{"compound": "NaNbTe2", "space_group": "R3m", "method": "r²SCAN", "formation energy from the elements [eV/atom]": -0.8}
{"compound": "CsNb9S18", "space_group": "P-6m2, no. 187", "method": "r²SCAN", "formation energy from the elements [eV/atom]": -1.3}
{"compound": "RbNbS2", "space_group": "R3m", "method": "r²SCAN", "formation energy from the elements [eV/atom]": -1.3}
{"compound": "BaNi2Sb2", "space_group": "I4/mmm, no. 139", "method": "r²SCAN", "formation energy from the elements [eV/atom]": -0.6}
{"compound": "K2Li2Be3F10", "space_group": "P21212, no. 18", "method": "r2SCAN+rVV10", "formation energy from the elements [eV/atom]": -3.3}
{"compound": "BiHgSn2F4", "space_group": "P-1, no. 2", "method": "r²SCAN", "formation energy from the elements [eV/atom]": -1.7}
{"compound": "Mg2Ru2Ge", "space_group": "I4/mmm, no. 139", "method": "r²SCAN", "formation energy from the elements [eV/atom]": -0.1}
{"compound": "MgNiCu4H4", "space_group": "Cmmm", "method": "r²SCAN", "formation energy from the elements [eV/atom]": 0.1}